low-density amorphous InGaZnO4 (4.75 g/cm³), O atom (bonded to 1 In and 3 Zn; 3.34 Å from the defect) at interstitial H (charge -1; as a hydroxyl; nearest metals In at 2.6 Å, Zn at 2.7 Å, In at 2.7 Å, Ga at 3.0 Å and Ga at 3.1 Å); LAK on r²SCAN geometries (remark: such values missed their lab check; a learned potential made the glass; metals trap two of the electrons, and in HSE06 such forms are almost never as stable as charge +1); ¹⁷O C_Q: 3.38 MHz